{"compound": "gas-phase dissociative ionization e⁻ + SiMe2(OSiH3) → SiMe(OSiH3) + CH3⁺ + 2 e⁻", "method": "CCSD(T)//ωB97X-D3(BJ)", "remark": "not checked against measurements", "thermochemical threshold energy at 0 K [eV]": 12.08}